At the DFT (PBE) level, Ba₂TeSe [#129] (2/2 SL) shows a computed E_gap of 1.92 eV.